First-principles data

According to r²SCAN, Sc2MnRh3 (P-3m1, No. 164) has an elastic stiffness constant C13 of 106.1 GPa, an elastic stiffness constant C33 of 260.1 GPa, an elastic stiffness constant C44 of 70.87 GPa, a largest atomic spin magnetic moment of 4.118 μ_B, a Poisson's ratio (Voigt–Reuss–Hill average) of 0.301 and a polycrystalline longitudinal elastic wave velocity vl of 5.611 km s⁻¹. At the GGA-PBEsol level, Fe4CoAl (P4/mmm, No. 123) shows an elastic stiffness constant C13 of 156.2 GPa, an elastic stiffness constant C33 of 310.9 GPa, an elastic stiffness constant C44 of 141.5 GPa, a largest atomic spin magnetic moment of 2.409 μ_B, a Poisson's ratio (Voigt–Reuss–Hill average) of 0.264 and a polycrystalline longitudinal elastic wave velocity vl of 6.677 km s⁻¹. According to GGA-PBEsol, V2IrC (R3m) has an elastic stiffness constant C13 of 183.8 GPa, an elastic stiffness constant C33 of 569.0 GPa, an elastic stiffness constant C44 of 138.2 GPa, a Poisson's ratio (Voigt–Reuss–Hill average) of 0.277, a polycrystalline longitudinal elastic wave velocity vl of 6.657 km s⁻¹ and a transverse sound velocity vt of the polycrystalline aggregate of 3.695 km s⁻¹. According to GGA-PBEsol, FeCo3Ni4 (R3m) has an elastic stiffness constant C13 of 117.2 GPa, an elastic stiffness constant C33 of 435.6 GPa, an elastic stiffness constant C44 of 75.03 GPa, a largest atomic spin magnetic moment of 2.372 μ_B, a Poisson's ratio (Voigt–Reuss–Hill average) of 0.313 and a polycrystalline longitudinal elastic wave velocity vl of 6.180 km s⁻¹. According to GGA-PBEsol, TlCdSbBr6 (P312, No. 149) has an elastic stiffness constant C13 of 12.41 GPa, an elastic stiffness constant C33 of 14.55 GPa, an elastic stiffness constant C44 of 6.94 GPa, a Poisson's ratio (Voigt–Reuss–Hill average) of 0.349, a polycrystalline longitudinal elastic wave velocity vl of 2.179 km s⁻¹ and a transverse sound velocity vt of the polycrystalline aggregate of 1.048 km s⁻¹. At the GGA-PBEsol level, Ti6IrCo (I4/mmm, No. 139) shows an elastic stiffness constant C13 of 118.2 GPa, an elastic stiffness constant C33 of 187.7 GPa, an elastic stiffness constant C44 of 88.46 GPa, a largest atomic spin magnetic moment of 0.713 μ_B, a Poisson's ratio (Voigt–Reuss–Hill average) of 0.310 and a polycrystalline longitudinal elastic wave velocity vl of 5.670 km s⁻¹. According to HSE06, Y2MnGa3 (P63/mmc, No. 194) has an elastic stiffness constant C13 of 36.38 GPa, an elastic stiffness constant C33 of 158.4 GPa, an elastic stiffness constant C44 of 49.42 GPa, a largest atomic spin magnetic moment of 4.292 μ_B and a Poisson's ratio (Voigt–Reuss–Hill average) of 0.216. At the r²SCAN level, SrMnNiGe2 (I-4m2) shows an elastic stiffness constant C13 of 47.82 GPa, an elastic stiffness constant C33 of 106.0 GPa, an elastic stiffness constant C44 of 50.96 GPa, a largest atomic spin magnetic moment of 3.624 μ_B, a Poisson's ratio (Voigt–Reuss–Hill average) of 0.242 and a polycrystalline longitudinal elastic wave velocity vl of 4.650 km s⁻¹.